- Al(N(CH3)2)(C2H5)* → Al(N(CH3)2)* + C2H5* on the Al-terminated Al3Ti(110) surface: rev-vdW-DF2 length of the breaking Al-C bond in the transition state 2.86 angstrom, magnitude of the imaginary frequency at the transition state in the rigid-slab approximation 23 cm-1, q_ads(TS), net Bader charge -0.82 e, ZPE correction to Ea,fwd -0.05 eV
- reaction Al(CH3)3* → Al(CH3)2* + CH3* on Al-terminated θ-CuAl2(001) precovered with 15.7 Al per nm², A = 1.46 nm²: rev-vdW-DF2 (remark: the surface itself rearranges) length of the breaking Al-C bond in the transition state 2.52 angstrom, magnitude of the imaginary frequency at the transition state in the rigid-slab approximation 33 cm-1, q_ads(TS), net Bader charge -0.44 e, ZPE correction to Ea,fwd -0.01 eV